Calculated properties

gamma-MoC (P-6m2)
functional: r2SCAN meta-GGA
remark: without LO-TO splitting
top optical phonon: 605 cm⁻¹